DFT results

r2SCAN run on orthorhombic BaCu2Zn3 [Cmcm] finished: optical reflectivity R at 450 nm = 51 %, optical reflectivity R at 550 nm = 63 %, optical reflectivity R at 633 nm = 66 %, optical reflectivity R at 650 nm = 67 %
r2SCAN run on hexagonal Mo2GeC [P6_3/mmc] finished: optical reflectivity R at 450 nm = 49 %, optical reflectivity R at 550 nm = 61 %, optical reflectivity R at 633 nm = 66 %, optical reflectivity R at 650 nm = 67 %
r2SCAN run on tetragonal CaRh2B2N [I4/mmm] finished: optical reflectivity R at 450 nm = 46 %, optical reflectivity R at 550 nm = 47 %, optical reflectivity R at 633 nm = 56 %, optical reflectivity R at 650 nm = 56 %
r2SCAN run on Sc2GeSi [P21/m] finished: optical reflectivity R at 450 nm = 45 %, optical reflectivity R at 550 nm = 41 %, optical reflectivity R at 633 nm = 41 %, optical reflectivity R at 650 nm = 42 %
r2SCAN run on orthorhombic LaPtGa2Al [Imm2] finished: optical reflectivity R at 450 nm = 48 %, optical reflectivity R at 550 nm = 56 %, optical reflectivity R at 633 nm = 60 %, optical reflectivity R at 650 nm = 61 %
r2SCAN+rVV10 run on monoclinic Y6Bi3As2Te [C2/m] finished: optical reflectivity R at 450 nm = 39 %, optical reflectivity R at 550 nm = 35 %, optical reflectivity R at 633 nm = 38 %, optical reflectivity R at 650 nm = 38 %
r2SCAN run on Y2ZnGa2 [P4/mbm] finished: optical reflectivity R at 450 nm = 49 %, optical reflectivity R at 550 nm = 45 %, optical reflectivity R at 633 nm = 52 %, optical reflectivity R at 650 nm = 53 %
r2SCAN run on orthorhombic CaYIrGa [Amm2] finished: optical reflectivity R at 450 nm = 48 %, optical reflectivity R at 550 nm = 55 %, optical reflectivity R at 633 nm = 57 %, optical reflectivity R at 650 nm = 57 %
r2SCAN run on tetragonal LaY6In [P4/mmm] finished: optical reflectivity R at 450 nm = 50 %, optical reflectivity R at 550 nm = 54 %, optical reflectivity R at 633 nm = 56 %, optical reflectivity R at 650 nm = 57 %
r2SCAN run on tetragonal Mg5IrAu [P4/mmm] finished: optical reflectivity R at 450 nm = 58 %, optical reflectivity R at 550 nm = 63 %, optical reflectivity R at 633 nm = 69 %, optical reflectivity R at 650 nm = 70 %
r2SCAN run on tetragonal Ca5PtGe2 [I4/mcm] finished: optical reflectivity R at 450 nm = 48 %, optical reflectivity R at 550 nm = 44 %, optical reflectivity R at 633 nm = 33 %, optical reflectivity R at 650 nm = 38 %
r2SCAN run on hexagonal Sc3Ir2CuAl3 [P-62m] finished: optical reflectivity R at 450 nm = 58 %, optical reflectivity R at 550 nm = 53 %, optical reflectivity R at 633 nm = 60 %, optical reflectivity R at 650 nm = 60 %
r2SCAN run on tetragonal Sc4NiB14 [P4/mnc] finished: optical reflectivity R at 450 nm = 39 %, optical reflectivity R at 550 nm = 45 %, optical reflectivity R at 633 nm = 48 %, optical reflectivity R at 650 nm = 48 %
r2SCAN+rVV10 run on cubic AgRh2Te4 [Fd-3m] finished: optical reflectivity R at 450 nm = 45 %, optical reflectivity R at 550 nm = 47 %, optical reflectivity R at 633 nm = 47 %, optical reflectivity R at 650 nm = 47 %
r2SCAN run on rhombohedral Ni3AuGe6 [R-3m] finished: optical reflectivity R at 450 nm = 59 %, optical reflectivity R at 550 nm = 60 %, optical reflectivity R at 633 nm = 61 %, optical reflectivity R at 650 nm = 62 %
r2SCAN run on orthorhombic La2PdAu3 [Pmm2] finished: optical reflectivity R at 450 nm = 44 %, optical reflectivity R at 550 nm = 36 %, optical reflectivity R at 633 nm = 48 %, optical reflectivity R at 650 nm = 52 %
r2SCAN run on cubic La3Pt6Zn2 [Im-3m] finished: optical reflectivity R at 450 nm = 46 %, optical reflectivity R at 550 nm = 47 %, optical reflectivity R at 633 nm = 58 %, optical reflectivity R at 650 nm = 59 %
r2SCAN run on Sr2Mg6Al [C2/m] finished: optical reflectivity R at 450 nm = 69 %, optical reflectivity R at 550 nm = 70 %, optical reflectivity R at 633 nm = 73 %, optical reflectivity R at 650 nm = 73 %
r2SCAN+rVV10 run on monoclinic Na2CuSb2 [C2/m] finished: optical reflectivity R at 450 nm = 40 %, optical reflectivity R at 550 nm = 34 %, optical reflectivity R at 633 nm = 39 %, optical reflectivity R at 650 nm = 39 %
r2SCAN run on monoclinic Pd8GeAs2 [C2/m] finished: optical reflectivity R at 450 nm = 49 %, optical reflectivity R at 550 nm = 54 %, optical reflectivity R at 633 nm = 57 %, optical reflectivity R at 650 nm = 58 %
r2SCAN run on trigonal CaLaCu2Ga2 [P-3m1] finished: optical reflectivity R at 450 nm = 45 %, optical reflectivity R at 550 nm = 62 %, optical reflectivity R at 633 nm = 70 %, optical reflectivity R at 650 nm = 70 %
r2SCAN run on Sc4Rh2Pt [R-3m] finished: optical reflectivity R at 450 nm = 37 %, optical reflectivity R at 550 nm = 57 %, optical reflectivity R at 633 nm = 56 %, optical reflectivity R at 650 nm = 56 %
r2SCAN run on hexagonal BaTaS3 [P6_3/mmc] finished: optical reflectivity R at 450 nm = 31 %, optical reflectivity R at 550 nm = 29 %, optical reflectivity R at 633 nm = 23 %, optical reflectivity R at 650 nm = 22 %
r2SCAN run on rhombohedral LaMgPt4Ga2 [R-3m] finished: optical reflectivity R at 450 nm = 51 %, optical reflectivity R at 550 nm = 64 %, optical reflectivity R at 633 nm = 69 %, optical reflectivity R at 650 nm = 69 %
r2SCAN run on YRhSi [P4/nmm] finished: optical reflectivity R at 450 nm = 45 %, optical reflectivity R at 550 nm = 49 %, optical reflectivity R at 633 nm = 50 %, optical reflectivity R at 650 nm = 50 %
r2SCAN run on La2Ir4CuSi3 [P-4m2] finished: optical reflectivity R at 450 nm = 49 %, optical reflectivity R at 550 nm = 54 %, optical reflectivity R at 633 nm = 54 %, optical reflectivity R at 650 nm = 55 %
r2SCAN run on tetragonal Y2Mg2Fe [I4/mmm] finished: optical reflectivity R at 450 nm = 55 %, optical reflectivity R at 550 nm = 59 %, optical reflectivity R at 633 nm = 58 %, optical reflectivity R at 650 nm = 59 %
r2SCAN run on orthorhombic CuAuAl2 [Pmm2] finished: optical reflectivity R at 450 nm = 67 %, optical reflectivity R at 550 nm = 69 %, optical reflectivity R at 633 nm = 71 %, optical reflectivity R at 650 nm = 71 %
r2SCAN+rVV10 run on Pb2Bi2Te5 [P-3m1] finished: optical reflectivity R at 450 nm = 67 %, optical reflectivity R at 550 nm = 59 %, optical reflectivity R at 633 nm = 58 %, optical reflectivity R at 650 nm = 57 %
r2SCAN run on Sr4Ca3Sn3N2 [Cmmm] finished: optical reflectivity R at 450 nm = 40 %, optical reflectivity R at 550 nm = 40 %, optical reflectivity R at 633 nm = 36 %, optical reflectivity R at 650 nm = 36 %
r2SCAN run on Cr2AlC [R-3m] finished: optical reflectivity R at 450 nm = 44 %, optical reflectivity R at 550 nm = 50 %, optical reflectivity R at 633 nm = 60 %, optical reflectivity R at 650 nm = 61 %
r2SCAN run on tetragonal BaPd2P2 [P4/mmm] finished: optical reflectivity R at 450 nm = 31 %, optical reflectivity R at 550 nm = 31 %, optical reflectivity R at 633 nm = 32 %, optical reflectivity R at 650 nm = 32 %